## NaLiAl2O4 (space group C2/m), neutral O vacancy (6-fold site), 32-atom cell, from the pure elements
r2SCAN+rVV10 results
remark: doubtful: it includes the strain energy of another functional's geometry
defect formation energy: 7.52 eV

## GaAlN2 (space group R3m), (11-20) surface plane, 4.7 Å film
PBE0@PBE results
ionization energy: 6.67 eV

## B20 NiSi
AM05 results
density of states within about 0.2 eV of the Fermi level: 0.329 states/eV per atom

## mitrofanovite Pt3Te4 (space group R-3m), (10-11) surface plane, 3.4 Å film
PBEsol results
density of states within about 0.2 eV of the Fermi level: 0.308 states/eV per atom

## Nb2S3Te (space group Pmn21), 2D sheet, 3 layers
r2SCAN results
density of states within about 0.2 eV of the Fermi level: 0.692 states/eV per atom

## HfTiN2 (space group P4/mmm), (110) surface plane, 4.4 Å film
PBE results
density of states within about 0.2 eV of the Fermi level: 0.534 states/eV per atom

## MgZn2S2Se (space group P3m1)
PET-OMAD-S+D3(BJ) (machine-learned potential) results
remark: without LO-TO splitting
top optical phonon: 371 cm-1

## Al4AsP3 (space group P-43m)
revPBE+D3(BJ) results
remark: doubtful
static permittivity: 10.2

## LaYO3 (space group P3m1), (11-20) surface plane, 3.8 Å film
WC results
remark: doubtful: it includes the strain energy of another functional's geometry
surface energy: 1.12 J/m2

## hexagonal close-packed Zr, (11-20) surface plane, 9.6 Å film
EAM (force field) results
surface energy: 1.68 J/m2
expt.: Zr (α (hcp), P63/mmc): mean surface energy 1.9 J/m²

## Ti3C2Ge (space group P63/mmc)
LDA results
density of states within about 0.4 eV of the Fermi level: 0.309 states/eV per atom

## GaAl2N3 (space group P3m1), neutral antisite Al on the Ga sublattice (site 1 of 2), 48-atom cell
PBEsol results
mean outward shift of the defect site's first shell of neighbours: -0.043 Å
largest shift of a host atom: 0.055 Å

## MgI2, neutral Mg vacancy defect in a sheet, 36-atom cell, I-rich
PET-OMat-S (machine-learned potential) results
defect formation energy: 1.00 eV

## CuPt-ordered Ga2AsSb (space group R3m), substitutional P impurity at the As site, 1 in 7
r2SCAN results
lattice constant a: 4.166 Å
lattice constant c: 20.43 Å
mean distance from the doped site to its 4 nearest neighbours: 2.434 Å
change in volume per atom: -0.794 %

## SrI2 (space group Pnma)
HSEsol results
theoretical widest gap near the Fermi level: 4.645 eV
theoretical gap between filled and empty levels: 4.645 eV

## InAl5N6 (space group P3m1), Mg substituting for Al (site 5 of 5), 6.67% Mg
revPBE+D3(BJ) results
remark: doubtful
net spin moment of the cell: 0.000 μB
largest spin moment on one atom: 0.000 μB